Calculated properties

| crystal | case | theory | remark | result |
|---|---|---|---|---|
| gas-phase reaction Zn(NMe2)2 + NH3 → Zn(NH2)(NMe2) + HNMe2 | - | ωB97M-V//PBE0-D3(BJ) | not checked against measurements | enthalpy change of the reaction at 298 K -8.7 kJ/mol; Gibbs free energy change of the reaction at 298 K and 1 bar -18 kJ/mol; Gibbs free energy change of the reaction at 500 K and 1 bar -27 kJ/mol; Gibbs free energy change of the reaction at 700 K and 1 bar -36 kJ/mol |
| the gas-phase addition WOCl4 + BCl3 → W(BCl2O)Cl5 | - | PW6B95-D3(BJ)//ωB97X-D3(BJ) | not checked against measurements | ΔH of reaction at 298 K -31.2 kJ/mol |
| gas-phase reaction SiCl3(NMe2) → SiHCl3 + MeN=CH2 | - | ωB97M-V//PBE0-D3(BJ) | not checked against measurements | enthalpy change of the reaction at 298 K 169.4 kJ/mol; Gibbs free energy change of the reaction at 298 K and 1 bar 121 kJ/mol; Gibbs free energy change of the reaction at 500 K and 1 bar 87 kJ/mol; Gibbs free energy change of the reaction at 700 K and 1 bar 53 kJ/mol |
| gas-phase reaction Al(CH3CH(CH2)CH3)2(Me-amd) → Al(CH3CH(CH2)CH3)(Me-amd) + CH3CH(CH2)CH3 | Me-amd: N,N'-dimethylacetamidinate | r2SCAN+rVV10//PBE0-D3(BJ) | not checked against measurements | molar reaction enthalpy at 298 K 308.9 kJ/mol |